DFT results

Calculations on the reaction O-H* + Ru(EtCp)2 → O-Ru(EtCp)* + EtCpH (Ru(EtCp)2 = bis(ethylcyclopentadienyl)ruthenium) at a full inhibitor layer of acetic acid (bound by AcOH + OH* → C2H3O2* + H2O; 3.8 per nm²), less one molecule per cell, on disordered RuO2 layer on Ru(0001), with 3.8 OH per nm² (a model of ruthenium's native oxide) (1.57 nm² cell) with r2SCAN+rVV10 (remark: one patch of a glass that a learned potential made; the reference layer relaxed to a lower form) yield a Bader charge of the reacting H atom at the transition state of 0.43 e, a Bader charge of the reacting Ru atom at the transition state of 0.97 e and a Bader charge of the reacting C atom at the transition state of -0.17 e.